First-principles data

Formula & Symmetry & Case & Method & Remark & E$_f$ [eV atom⁻¹] \\
\hline
Mg2CdAsP & P-4m2 & 2 + 2 superlattice & MACE-MPA-0 (machine-learned potential) & - & -0.36 \\
CdZnSSe & P3m1 & - & MACE-MPA-0 (machine-learned potential) & - & -0.69 \\
In$_2$GaSb$_3$ & P3m1 & - & PET-OMat-S (machine-learned potential) & - & -0.10 \\
Ir$_4$NiCu$_3$ & P2 & - & LDA & doubtful: it includes the strain energy of another functional's geometry & 0.16 \\